Formula; System; Method; Remark; Result
amorphous Ga-Zn oxide (Ga:Zn = 1:2); O atom (neighbours Ga at 1.87 Å (which has 4 O), Ga at 1.91 Å (4 O), Zn at 2.00 Å (4 O), Zn at 2.38 Å (5 O)), defect-free, quenched sample 2, 1 eV broadening, energy scale calibrated to ZnO's measured peak; r2SCAN with half a core hole; "such values missed their lab check; a learned potential made the glass"; "photon energy at which the O K-edge absorption cross section first reaches 0.25 Mb 532.75 eV; intensity-weighted mean energy of the O K-edge absorption (528–548 eV) 538.97 eV; photon energy of the 1st of 3 absorption maxima at the oxygen K edge 535.0 eV; O K-edge absorption peak energy (2nd of 3 peaks) 536.9 eV; photon energy at the 3rd of 3 O K-edge absorption maxima 539.6 eV"
amorphous Ga-Zn oxide (Ga:Zn = 2:1); "O atom (neighbours Ga at 1.83 Å (which has 4 O), Ga at 1.88 Å (5 O), Ga at 1.91 Å (4 O); 3.2 Å from the defect) at an O vacancy (charge 0; the missing O was bonded to 2 Ga and 1 Zn; nearest metals Ga at 1.5 Å, Ga at 1.6 Å, Zn at 3.3 Å, Ga at 3.3 Å and Ga at 3.5 Å), 1 eV broadening, energy scale calibrated to ZnO's measured peak"; LAK with a full core hole on r2SCAN geometries; "such values missed their lab check; a learned potential made the glass"; "photon energy at which the O K-edge absorption cross section first reaches 0.25 Mb 532.96 eV; intensity-weighted mean energy of the O K-edge absorption (528–548 eV) 539.26 eV; photon energy of the 1st of 3 absorption maxima at the oxygen K edge 534.6 eV; O K-edge absorption peak energy (2nd of 3 peaks) 538.0 eV; photon energy at the 3rd of 3 O K-edge absorption maxima 540.2 eV"
amorphous In-Zn-O with In:Zn = 1:2; O atom (neighbours Zn at 1.94 Å (which has 4 O), Zn at 1.98 Å (4 O), Zn at 2.00 Å (4 O), In at 2.16 Å (6 O)), melt-quench model no. 3, without defects, 1 eV smearing, energy calibration from the experimental ZnO peak position; LAK with a full core hole on r2SCAN geometries; "such values missed their lab check; a learned potential made the glass"; "photon energy at which the O K-edge absorption cross section first reaches 0.25 Mb 532.22 eV; intensity-weighted mean energy of the O K-edge absorption (528–548 eV) 538.69 eV; photon energy of the 1st of 3 absorption maxima at the oxygen K edge 534.1 eV; O K-edge absorption peak energy (2nd of 3 peaks) 537.5 eV; photon energy at the 3rd of 3 O K-edge absorption maxima 545.5 eV"
amorphous In-Zn-O with In:Zn = 2:1; O atom (neighbours Zn at 1.90 Å (which has 4 O), In at 2.10 Å (5 O), In at 2.15 Å (6 O)), melt-quench model no. 2, without defects, 1 eV smearing, energy calibration from the experimental ZnO peak position; r2SCAN with a full core hole; "such values missed their lab check; a learned potential made the glass"; "photon energy at which the O K-edge absorption cross section first reaches 0.25 Mb 531.39 eV; intensity-weighted mean energy of the O K-edge absorption (528–548 eV) 537.97 eV; photon energy of the 1st of 2 absorption maxima at the oxygen K edge 533.9 eV; O K-edge absorption peak energy (2nd of 2 peaks) 537.7 eV"
amorphous In-Ga-Zn oxide (In:Ga:Zn = 1:1:2); "O atom (neighbours Zn at 1.83 Å (which has 3 O), Ga at 1.86 Å (4 O), Ga at 1.91 Å (4 O); 3.4 Å from the defect) at an O vacancy (charge +2; the missing O was bonded to 2 In and 2 Zn; nearest metals Zn at 1.8 Å, In at 2.3 Å, In at 2.3 Å, Zn at 2.8 Å and Ga at 3.3 Å), 1 eV broadening, energy scale calibrated to ZnO's measured peak"; r2SCAN with half a core hole; "such values missed their lab check; a learned potential made the glass"; "photon energy at which the O K-edge absorption cross section first reaches 0.25 Mb 532.28 eV; intensity-weighted mean energy of the O K-edge absorption (528–548 eV) 539.37 eV; photon energy of the 1st of 2 absorption maxima at the oxygen K edge 537.0 eV; O K-edge absorption peak energy (2nd of 2 peaks) 538.9 eV"
amorphous In-Ga-Zn oxide (In:Ga:Zn = 1:2:1); "O atom (of a hydroxyl; neighbours In at 2.17 Å (which has 5 O), In at 2.26 Å (6 O), Zn at 2.26 Å (5 O); H at 0.971 Å; 0.97 Å from the defect) at interstitial H (charge +1; as a hydroxyl; nearest metals In at 2.6 Å, Zn at 2.7 Å, In at 2.8 Å, Zn at 2.9 Å and In at 3.0 Å), 1 eV broadening, energy scale calibrated to ZnO's measured peak"; r2SCAN with half a core hole; "such values missed their lab check; a learned potential made the glass"; "photon energy at which the O K-edge absorption cross section first reaches 0.25 Mb 533.48 eV; intensity-weighted mean energy of the O K-edge absorption (528–548 eV) 539.67 eV; O K-edge absorption peak energy (single peak) 537.9 eV"
low-density a-InGaZnO4 model with ρ = 5.24 g·cm⁻³; mean spectrum of 8 random O atoms, melt-quench model no. 8, without defects, 1 eV smearing, energy calibration from the experimental ZnO peak position; r2SCAN with a full core hole; "such values missed their lab check; a learned potential made the glass"; "photon energy at which the O K-edge absorption cross section first reaches 0.25 Mb 531.84 eV; intensity-weighted mean energy of the O K-edge absorption (528–548 eV) 538.35 eV; photon energy of the 1st of 2 absorption maxima at the oxygen K edge 534.0 eV; O K-edge absorption peak energy (2nd of 2 peaks) 537.6 eV"
amorphous Ga2O3; "O atom (neighbours Ga at 1.83 Å (which has 4 O), Ga at 1.93 Å (5 O), Ga at 1.97 Å (4 O); 3.03 Å from the defect) at an O vacancy (charge 0; the missing O was bonded to 3 Ga; nearest metals Ga at 1.4 Å, Ga at 1.7 Å, Ga at 2.3 Å, Ga at 3.3 Å and Ga at 3.4 Å), 1 eV broadening, energy scale calibrated to ZnO's measured peak"; r2SCAN with half a core hole; "such values missed their lab check; a learned potential made the glass; includes a lasting rearrangement of the glass"; "photon energy at which the O K-edge absorption cross section first reaches 0.25 Mb 532.68 eV; intensity-weighted mean energy of the O K-edge absorption (528–548 eV) 539.24 eV; O K-edge absorption peak energy (single peak) 538.4 eV"
amorphous Ga-Zn oxide (Ga:Zn = 1:1); O atom (neighbours Ga at 1.80 Å (which has 4 O), Ga at 1.84 Å (4 O), Zn at 1.96 Å (4 O)), defect-free, quenched sample 5, 1 eV broadening, energy scale calibrated to ZnO's measured peak; LAK with a full core hole on r2SCAN geometries; "such values missed their lab check; a learned potential made the glass"; "photon energy at which the O K-edge absorption cross section first reaches 0.25 Mb 532.57 eV; intensity-weighted mean energy of the O K-edge absorption (528–548 eV) 538.98 eV; photon energy of the 1st of 2 absorption maxima at the oxygen K edge 535.3 eV; O K-edge absorption peak energy (2nd of 2 peaks) 540.2 eV"
amorphous phase of In-Ga-Zn-O with 3:1:1 cation stoichiometry; "O atom (neighbours Zn at 1.91 Å (which has 4 O), Zn at 1.97 Å (3 O), In at 2.04 Å (4 O); 2.39 Å from the defect) at an O vacancy (charge 0; the missing O was bonded to 2 In and 2 Zn; nearest metals Zn at 1.6 Å, Zn at 1.8 Å, In at 1.8 Å, In at 2.5 Å and Zn at 3.7 Å), broadened by 1 eV, energy scale aligned to the experimental peak of ZnO"; LAK with a full core hole on r2SCAN geometries; "such values missed their lab check; a learned potential made the glass"; "photon energy at which the O K-edge absorption cross section first reaches 0.25 Mb 530.46 eV; intensity-weighted mean energy of the O K-edge absorption (528–548 eV) 538.38 eV; photon energy of the 1st of 3 absorption maxima at the oxygen K edge 532.0 eV; O K-edge absorption peak energy (2nd of 3 peaks) 534.1 eV; photon energy at the 3rd of 3 O K-edge absorption maxima 536.8 eV"
amorphous In-Zn-O with In:Zn = 5:1; O atom (neighbours In at 2.12 Å (which has 5 O), In at 2.18 Å (5 O), In at 2.18 Å (6 O), In at 2.24 Å (6 O)), melt-quench model no. 5, without defects, 1 eV smearing, energy calibration from the experimental ZnO peak position; LAK with a full core hole on r2SCAN geometries; "such values missed their lab check; a learned potential made the glass"; "photon energy at which the O K-edge absorption cross section first reaches 0.25 Mb 531.45 eV; intensity-weighted mean energy of the O K-edge absorption (528–548 eV) 538.44 eV; photon energy of the 1st of 2 absorption maxima at the oxygen K edge 533.3 eV; O K-edge absorption peak energy (2nd of 2 peaks) 540.4 eV"
amorphous phase of In-Ga-Zn-O with 2:1:2 cation stoichiometry; "O atom (of a hydroxyl; neighbours Zn at 2.03 Å (which has 5 O), Zn at 2.20 Å (4 O), In at 2.28 Å (5 O); H at 0.968 Å; 0.97 Å from the defect) at interstitial H (charge +1; as a hydroxyl; nearest metals Zn at 2.5 Å, Zn at 2.6 Å, In at 2.8 Å, In at 2.8 Å and In at 3.2 Å), broadened by 1 eV, energy scale aligned to the experimental peak of ZnO"; r2SCAN with a full core hole; "such values missed their lab check; a learned potential made the glass; includes a lasting rearrangement of the glass"; "photon energy at which the O K-edge absorption cross section first reaches 0.25 Mb 533.14 eV; intensity-weighted mean energy of the O K-edge absorption (528–548 eV) 539.29 eV; photon energy of the 1st of 3 absorption maxima at the oxygen K edge 535.7 eV; O K-edge absorption peak energy (2nd of 3 peaks) 538.3 eV; photon energy at the 3rd of 3 O K-edge absorption maxima 545.0 eV"
amorphous In-Ga-Zn oxide (In:Ga:Zn = 3:2:1); "O atom (neighbours Ga at 1.92 Å (which has 5 O), In at 2.09 Å (5 O), In at 2.16 Å (6 O), In at 2.47 Å (5 O); 3.69 Å from the defect) at an O vacancy (charge +2; the missing O was bonded to 2 In and 2 Ga; nearest metals In at 2.2 Å, Ga at 2.2 Å, Ga at 2.3 Å, In at 2.4 Å and In at 3.0 Å), 1 eV broadening, energy scale calibrated to ZnO's measured peak"; r2SCAN with a full core hole; "such values missed their lab check; a learned potential made the glass; includes a lasting rearrangement of the glass"; "photon energy at which the O K-edge absorption cross section first reaches 0.25 Mb 531.86 eV; intensity-weighted mean energy of the O K-edge absorption (528–548 eV) 538.69 eV; photon energy of the 1st of 5 absorption maxima at the oxygen K edge 533.3 eV; O K-edge absorption peak energy (2nd of 5 peaks) 536.1 eV; photon energy at the 3rd of 5 O K-edge absorption maxima 538.1 eV; O K-edge NEXAFS peak position (4th of 5) 543.9 eV"
In2O3 in the amorphous state; O atom (neighbours In at 2.16 Å (which has 5 O), In at 2.17 Å (5 O), In at 2.21 Å (5 O), In at 2.22 Å (6 O)), melt-quench model no. 6, without defects, 1 eV smearing, energy calibration from the experimental ZnO peak position; r2SCAN with a full core hole; "such values missed their lab check; a learned potential made the glass"; "photon energy at which the O K-edge absorption cross section first reaches 0.25 Mb 531.85 eV; intensity-weighted mean energy of the O K-edge absorption (528–548 eV) 538.04 eV; photon energy of the 1st of 4 absorption maxima at the oxygen K edge 533.5 eV; O K-edge absorption peak energy (2nd of 4 peaks) 536.6 eV; photon energy at the 3rd of 4 O K-edge absorption maxima 539.0 eV; O K-edge NEXAFS peak position (4th of 4) 543.9 eV"
amorphous phase of In-Ga-Zn-O with 1:4:1 cation stoichiometry; "O atom (of a hydroxyl; neighbours Ga at 1.93 Å (which has 4 O), In at 2.21 Å (5 O); H at 0.974 Å; 0.97 Å from the defect) at interstitial H (charge +1; as a hydroxyl; nearest metals Ga at 2.4 Å, Ga at 2.6 Å, In at 2.6 Å, Zn at 2.8 Å and In at 3.3 Å), broadened by 1 eV, energy scale aligned to the experimental peak of ZnO"; r2SCAN with half a core hole; "such values missed their lab check; a learned potential made the glass; includes a lasting rearrangement of the glass"; "photon energy at which the O K-edge absorption cross section first reaches 0.25 Mb 533.75 eV; intensity-weighted mean energy of the O K-edge absorption (528–548 eV) 540.04 eV; photon energy of the 1st of 3 absorption maxima at the oxygen K edge 535.3 eV; O K-edge absorption peak energy (2nd of 3 peaks) 538.3 eV; photon energy at the 3rd of 3 O K-edge absorption maxima 545.5 eV"
amorphous phase of In-Ga-Zn-O with 2:1:1 cation stoichiometry; O atom (neighbours Zn at 2.06 Å (which has 4 O), In at 2.16 Å (5 O), In at 2.20 Å (6 O), In at 2.22 Å (6 O)), melt-quench model no. 7, without defects, 1 eV smearing, energy calibration from the experimental ZnO peak position; LAK with a full core hole on r2SCAN geometries; "such values missed their lab check; a learned potential made the glass"; "photon energy at which the O K-edge absorption cross section first reaches 0.25 Mb 531.29 eV; intensity-weighted mean energy of the O K-edge absorption (528–548 eV) 538.11 eV; photon energy of the 1st of 3 absorption maxima at the oxygen K edge 533.7 eV; O K-edge absorption peak energy (2nd of 3 peaks) 535.4 eV; photon energy at the 3rd of 3 O K-edge absorption maxima 538.9 eV"
amorphous Ga-Zn-O with Ga:Zn = 5:1; O atom (neighbours Ga at 1.81 Å (which has 4 O), Zn at 1.88 Å (3 O), Zn at 1.96 Å (4 O)), melt-quench model no. 6, without defects, 1 eV smearing, energy calibration from the experimental ZnO peak position; r2SCAN with a full core hole; "such values missed their lab check; a learned potential made the glass"; "photon energy at which the O K-edge absorption cross section first reaches 0.25 Mb 532.33 eV; intensity-weighted mean energy of the O K-edge absorption (528–548 eV) 538.84 eV; photon energy of the 1st of 4 absorption maxima at the oxygen K edge 534.3 eV; O K-edge absorption peak energy (2nd of 4 peaks) 536.2 eV; photon energy at the 3rd of 4 O K-edge absorption maxima 540.7 eV; O K-edge NEXAFS peak position (4th of 4) 546.4 eV"
amorphous In-Ga-O with In:Ga = 1:5; O atom (neighbours Ga at 1.86 Å (which has 4 O), Ga at 1.86 Å (4 O), In at 2.13 Å (5 O)), melt-quench model no. 3, without defects, 1 eV smearing, energy calibration from the experimental ZnO peak position; LAK with a full core hole on r2SCAN geometries; "such values missed their lab check; a learned potential made the glass"; "photon energy at which the O K-edge absorption cross section first reaches 0.25 Mb 532.48 eV; intensity-weighted mean energy of the O K-edge absorption (528–548 eV) 538.49 eV; photon energy of the 1st of 2 absorption maxima at the oxygen K edge 535.5 eV; O K-edge absorption peak energy (2nd of 2 peaks) 540.0 eV"
amorphous phase of In-Ga-Zn-O with 4:1:1 cation stoichiometry; O atom (neighbours In at 2.19 Å (which has 6 O), In at 2.20 Å (6 O), In at 2.24 Å (6 O), In at 2.36 Å (6 O), In at 2.46 Å (6 O)), melt-quench model no. 6, without defects, 1 eV smearing, energy calibration from the experimental ZnO peak position; LAK with a full core hole on r2SCAN geometries; "such values missed their lab check; a learned potential made the glass"; "photon energy at which the O K-edge absorption cross section first reaches 0.25 Mb 532.02 eV; intensity-weighted mean energy of the O K-edge absorption (528–548 eV) 537.89 eV; photon energy of the 1st of 2 absorption maxima at the oxygen K edge 534.2 eV; O K-edge absorption peak energy (2nd of 2 peaks) 538.0 eV"
amorphous In-Ga oxide (In:Ga = 3:1); O atom (neighbours Ga at 1.86 Å (which has 4 O), Ga at 2.09 Å (6 O), In at 2.19 Å (6 O), In at 2.40 Å (6 O)), defect-free, quenched sample 6, rearranged to a lower form, 1 eV broadening, energy scale calibrated to ZnO's measured peak; LAK with a full core hole on r2SCAN geometries; "such values missed their lab check; a learned potential made the glass"; "photon energy at which the O K-edge absorption cross section first reaches 0.25 Mb 531.86 eV; intensity-weighted mean energy of the O K-edge absorption (528–548 eV) 538.62 eV; photon energy of the 1st of 6 absorption maxima at the oxygen K edge 533.4 eV; O K-edge absorption peak energy (2nd of 6 peaks) 535.1 eV; photon energy at the 3rd of 6 O K-edge absorption maxima 537.1 eV; O K-edge NEXAFS peak position (4th of 6) 539.3 eV"
amorphous phase of In-Ga-Zn-O with 2:1:3 cation stoichiometry; O atom (neighbours Ga at 1.82 Å (which has 5 O), In at 2.09 Å (5 O), In at 2.17 Å (5 O)), melt-quench model no. 2, without defects, 1 eV smearing, energy calibration from the experimental ZnO peak position; r2SCAN with a full core hole; "such values missed their lab check; a learned potential made the glass"; "photon energy at which the O K-edge absorption cross section first reaches 0.25 Mb 531.66 eV; intensity-weighted mean energy of the O K-edge absorption (528–548 eV) 538.87 eV; photon energy of the 1st of 4 absorption maxima at the oxygen K edge 533.0 eV; O K-edge absorption peak energy (2nd of 4 peaks) 539.0 eV; photon energy at the 3rd of 4 O K-edge absorption maxima 541.5 eV; O K-edge NEXAFS peak position (4th of 4) 544.3 eV"
amorphous In-Ga-O with In:Ga = 2:1; hydroxyl's O at interstitial H (charge +1); LAK with a full core hole on r2SCAN geometries; "such values missed their lab check; a learned potential made the glass; some sites include a lasting rearrangement of the glass"; "site-averaged O K-edge XANES onset energy (11 sites with 3 In nearest neighbors, 0.25 Mb cross-section criterion, 1 eV broadening, energy scale aligned with the measured ZnO peak) 533.43 eV; average O K-edge NEXAFS onset energy (3 sites each bonded to 1 In and 1 Ga, 0.25 Mb cross-section criterion, 1 eV broadening, aligned using the experimental ZnO peak) 533.53 eV; average O K-edge NEXAFS onset energy (7 sites each bonded to 1 In and 2 Ga, 0.25 Mb cross-section criterion, 1 eV broadening, aligned using the experimental ZnO peak) 534.03 eV; spectral center of mass of the oxygen K-edge XAS within 528–548 eV, after 1 eV broadening and alignment to the measured ZnO peak, mean over 33 sites 539.44 eV; centroid energy Ec of the O K-edge X-ray absorption spectrum (integration window 528–548 eV, 1 eV broadening, measured ZnO peak as energy calibrant, smallest value for 33 sites) 538.78 eV; highest O K-edge XAS centroid among 33 sites (528–548 eV window, 1 eV broadening, aligned to the experimental peak of ZnO) 540.21 eV"
amorphous In-Ga-O with In:Ga = 1:1; O atom (neighbours Ga at 1.87 Å (which has 4 O), Ga at 1.92 Å (5 O), Ga at 2.01 Å (5 O)), melt-quench model no. 7, without defects, 1 eV smearing, energy calibration from the experimental ZnO peak position; r2SCAN with half a core hole; "such values missed their lab check; a learned potential made the glass"; "photon energy at which the O K-edge absorption cross section first reaches 0.25 Mb 533.07 eV; intensity-weighted mean energy of the O K-edge absorption (528–548 eV) 539.10 eV; photon energy of the 1st of 3 absorption maxima at the oxygen K edge 536.2 eV; O K-edge absorption peak energy (2nd of 3 peaks) 538.1 eV; photon energy at the 3rd of 3 O K-edge absorption maxima 539.6 eV"
amorphous Ga-Zn-O with Ga:Zn = 1:5; O atom (neighbours Ga at 1.89 Å (which has 4 O), Zn at 2.00 Å (4 O), Zn at 2.03 Å (4 O), Zn at 2.11 Å (5 O)), melt-quench model no. 3, without defects, 1 eV smearing, energy calibration from the experimental ZnO peak position; r2SCAN with half a core hole; "such values missed their lab check; a learned potential made the glass"; "photon energy at which the O K-edge absorption cross section first reaches 0.25 Mb 532.44 eV; intensity-weighted mean energy of the O K-edge absorption (528–548 eV) 538.87 eV; photon energy of the 1st of 2 absorption maxima at the oxygen K edge 535.0 eV; O K-edge absorption peak energy (2nd of 2 peaks) 540.3 eV"